Computed values

MgPtAgGa in F-43m, Li-for-Mg substitution, substituted fraction x = 1/8 by DFT (r2SCAN) → energy of substitution -0.03 eV
Si8CGe7 in Pmm2, neutral Ge monovacancy (site 3 of 5), 32-atom cell, chemical potentials of the pure elements by hybrid DFT (HSE06) (remark: doubtful: it includes the strain energy of another functional's geometry) → defect formation enthalpy ΔH_f 3.22 eV